Q: What does HSE03 give for tetragonal Cl1 Cs1 F1 Rb1 [P4mm]?
A: The theoretical energy band gap is 6.0 eV.

Q: What does r²SCAN+SOC give for the (010) surface of CaPtGa [Pnma] (8.8 Å film)?
A: The work function Φ is 3.6 eV.